Simulation summary

DFT (r2SCAN) predicts that the (001) surface plane of Ba3Lu2O5Te [P4/mmm] (remark: may be polar) has a surface energy of 1.41 J/m².